Crystal & Symmetry & Case & Method & Remark & Result \\
\hline
Rh$_2$Mg$_2$Si & P4/mbm & neutral missing Rh atom, periodic cell with 40 atoms & MS2 & - & DOS near E$_F$ (about ±0.4 eV) 0.374 states/eV per atom \\
GaZnScCa(110) & F$\bar{4}$3m & film 7.3 angstroms in thickness & PBEsol & - & DOS near E$_F$ (about ±0.2 eV) 0.646 states/eV per atom \\
Al$_4$Ni$_3$Ru$_2$Ti(110) & P4mm & film 4.2 angstroms in thickness & r2SCAN & - & workfunction 4.64 eV \\
ordered BaTe$_{0.25}$Se$_{0.75}$ & Im$\bar{3}$m & - & MS-PBEl & - & conduction-band effective mass 0.34 m₀ \\
Sr$_6$N$_2$BiSb & Fm$\bar{3}$m & - & PET-MAD-S 1.6 (machine-learned potential) & - & bulk elastic modulus 48 GPa \\
ordered Sn$_{0.5}$Ge$_{0.5}$SSe & P2$_1$/m & - & LDA & doubtful: it includes the strain energy of another functional's geometry & formation energy -0.29 eV per atom \\
Al$_4$CuNi$_2$(10$\bar{1}$1) & R$\bar{3}$m & film 10.4 angstroms in thickness & LDA & doubtful: it includes the strain energy of another functional's geometry & surface energy per unit area 2.10 J m-2 \\
Al$_3$Ga$_3$P$_2$As$_4$ & Pm & Sn atom occupying an As lattice site (site 4 of 4), 1-in-8 replacement & HSE06 & - & calculated widest gap in the density of states around E$_F$ 0.628 eV; calculated highest occupied to lowest unoccupied eigenvalue gap 0.000 eV \\
UFe6Ge6 & P6/mmm & Si substituting for Ge (site 3 of 3), 16.7% Si & HSE06 & - & DOS near E$_F$ (about ±0.4 eV) 0.296 states/eV per atom; spin polarization near E$_F$ -8.44 %; M$_{tot}$ per cell 17.7 μ_B; largest local spin magnetic moment μ$_{spin}$ 2.922 μ_B \\
AgCo & P$\bar{3}$m1 & Fe atom occupying a Co lattice site (3-fold site), with 6.25% iron & r2SCAN & doubtful: differences from other cells or methods may come from unequal k-meshes, smearings or other settings & spin polarization near E$_F$ -53.10 %; M$_{tot}$ per cell 31.53 μ_B \\
Al$_5$Ag$_4$(100) & I4/mmm & film 4.3 angstroms in thickness & LDA & doubtful: it includes the strain energy of another functional's geometry & surface energy per unit area 1.15 J m-2 \\
Mo$_4$W$_4$Ta(100) & I4/mmm & film 14.2 angstroms in thickness & HSE06 & doubtful: it includes the strain energy of another functional's geometry & surface energy per unit area 4.14 J m-2 \\
Ti$_5$NbC$_6$ & P2/m & O atom occupying a C lattice site (site 2 of 4), 1-in-24 replacement & PBEsol & - & ΔE$_{sub}$ -4.11 eV \\
Nb2PtNi & P4/mmm & - & HSE06 & - & DOS near E$_F$ (about ±0.4 eV) 0.532 states/eV per atom \\
Ir$_2$Ti$_2$Mg & - & film with its surfaces parallel to the (101) planes, thickness ≈ 11 Å, indices referred to the ordered cell, Co substituted for the outermost Ir & optPBE-vdW & - & workfunction 3.92 eV \\
β1-AlCu$_3$ & - & Cr atom occupying an Al lattice site, 1-in-8 replacement & r2SCAN & - & lattice parameter a 5.790 Å; ⟨d⟩ from the doped site to its 8 NNs 2.550 Å; volumetric strain based on volume per atom 0.432 % \\
Bi$_2$AgLiSe$_4$ & P2/m & neutral missing Bi atom (site 2 of 2), periodic cell with 32 atoms & rMS-RPBEl & - & calculated widest gap in the density of states around E$_F$ 0.407 eV; calculated highest occupied to lowest unoccupied eigenvalue gap 0.000 eV \\
caesium nickel bromide (CsNiBr$_3$) & P6$_3$/mmc & neutral missing Br atom, periodic cell with 30 atoms & r2SCAN & - & M$_{tot}$ per cell 11 μ_B; largest local spin magnetic moment μ$_{spin}$ 1.551 μ_B \\
AlScCl$_6$ & R3 & - & rev-vdW-DF2 & - & calculated E$_{gap}$ 3.66 eV \\
Cu$_3$AsS$_2$Se$_2$ & Fmm2 & P atom occupying an As lattice site, 1-in-4 replacement & r2SCAN & - & lattice parameter a 7.554 Å; lattice constant b 7.680 Å; lattice constant c 10.73 Å; ⟨d⟩ from the doped site to its 4 NNs 2.203 Å; volumetric strain based on volume per atom -1.262 % \\
ZnCuAs & P$\bar{3}$m1 & - & PET-MAD-S 1.6 (machine-learned potential) & - & lowest Γ-point phonon frequency excluding acoustic modes (imaginary reported as negative) 27.02 cm-1 \\
Al$_2$RhNb & - & film with its surfaces parallel to the (110) planes, thickness ≈ 8 Å, indices referred to the ordered cell, Cu substituted for the outermost Al & HISS & - & workfunction 4.25 eV \\
Pd$_3$Pt$_3$Mo & P6$_3$/m & - & optB88-vdW & - & DOS near E$_F$ (about ±0.4 eV) 0.909 states/eV per atom \\
alpha-B & R-3m & Te substituting for B (6-fold site), 1 in 48 & r2SCAN+rVV10 & - & calculated highest occupied to lowest unoccupied eigenvalue gap 0.000 eV \\